Simulation summary

| Compound | System | Theory | Remark | Result |
|---|---|---|---|---|
| clean Co(0001) | surface Co atom (bonded to 9 Co, and to Si of the adsorbate; level with the adsorbate-free surface's top heavy atom) beside reacted SiI4 (split into Si (on Co) and 4 × I (on Co)), adsorbed at an areal density of 1.19/nm² | RPBE ΔSCF on r2SCAN+rVV10 geometries | its lab check passed, but had no case like this; other products may be lower; about the mean of a spin-split line | Co 2p3/2 relative binding energy (substrate line set to zero) -0.11 eV |
| bare CoSi2(111), ending in a Si-Co-Si trilayer | surface Co atom (bonded to 7 Si, and to Ti of the adsorbate; 0.6 Å below the adsorbate-free surface's top heavy atom) beside reacted TiI4 (split into I3Ti (on Co and Si) and I (on Co and Si)), coverage 0.91 per nm² | r2SCAN ΔSCF on r2SCAN+rVV10 geometries | its lab check passed, but had no case like this; other products may be lower | Co 2p3/2 relative binding energy (substrate line set to zero) -0.10 eV; Co 2p3/2 XPS shift due to initial-state effects, measured from the substrate's own peak 0.09 eV; final-state term of ΔE$_B$(Co 2p3/2) relative to the substrate peak -0.19 eV |